Computed values

crystal & symmetry & case & functional & remark & result \\
\hline
KTe$_3$O$_6$F & R-3 & neutral V$_\text{F}$, 44-atom cell & DFT-r2SCAN & - & average displacement of first-nearest-neighbor atoms away from the defect site -0.084 Å; largest displacement magnitude among host-lattice atoms 0.168 Å \\
Ti2NbPd & P4/mmm & neutral Nb-on-Ti antisite, 32-atom cell & DFT-r2SCAN & - & near-Fermi-level density of states (DOS, window half-width ≈ 0.4 eV) 0.912 states/eV per atom \\
Sc9In3N2 & P-3m1 & Pb substituting for In (site 2 of 2), 1 in 6 & DFT-r2SCAN & - & length of lattice vector a 6.352 Å; length of lattice vector c 7.797 Å; average nearest-neighbor distance at the 12-coordinate dopant site 3.190 Å; change in average atomic volume 0.221 % \\
ordered GaAs$_{0.125}$Sb$_{0.875}$ & P2 & neutral V$_\text{Sb}$ (site 1 of 3), 32-atom cell & DFT-HSE06 & - & calculated highest occupied to lowest unoccupied eigenvalue gap 0.000 eV \\
cubic Rb3Bi & Fm-3m & (110) surface, 12.6 Å film & SevenNet-0 (machine-learned potential) & - & specific surface energy 0.0 J m⁻² \\
diamond-cubic germanium & Fd-3m & Br$_\text{Ge}$, 1 in 54 & r2SCAN+D3(BJ) & doubtful & ΔE$_{sub}$ 2.5 eV \\
LaTl5Te4 & C2/m & - & DFT-r2SCAN & - & length of lattice vector a 20.82 Å; unit cell dimension b 4.680 Å; length of lattice vector c 8.204 Å; mass per unit volume 7.231 g/cm³; mean nearest-neighbour distance 3.239 Å; β (conventional cell) 106.2 deg \\
Li$_4$UO$_5$ & I4/m & (1 1 0)-oriented surface, 18.9 Å film & sX-LDA & - & electron affinity (EA) 3.1 eV \\
KGeO6I & P312 & neutral O interstitial, 27-atom cell, from the pure elements & vdW-DF-cx & doubtful: it includes the strain energy of another functional's geometry & formation energy E$_f$ 1.8 eV \\
ordered Ga$_{0.2}$Al$_{0.8}$As$_{0.2}$Sb$_{0.8}$ & Imm2 & (1 0 0)-oriented surface, 8.6 Å film & DFT-PBEsol & - & calculated band-gap energy 0.7 eV \\
Re$_{2}$SSe$_{2}$Te & P$\bar{1}$, no. 2 & - & MS1 & - & calculated widest gap in the density of states around E$_F$ 0.923 eV; calculated highest occupied to lowest unoccupied eigenvalue gap 0.923 eV \\
IrBiSb & P21/c & (100) surface, 12.2 Å film & r2SCAN+SOC & doubtful: it includes the strain energy of another functional's geometry & specific surface energy 0.8 J m⁻² \\